HSEsol predicts that Rh8CrK7Rb16Cl48 (space group P1, triclinic) has a crystal density of 2.78 g/cm³ and an E_hull (compound itself excluded from the hull) of 23 meV atom⁻¹. DFT (r2SCAN) gives KSr2Si3O9H (space group P-1, triclinic) a bulk modulus B of 83 GPa.